Calculated properties

crystal  space group  functional  result
FeAuOTe  Cmme  GGA-PBEsol  DOS within ~0.4 eV of EF 0.753 states/eV per atom; maximum local spin moment 3.352 μB
Co3Cu3Al2  R-3m  GGA-PBE  average volume per atom 11.9 Å3/atom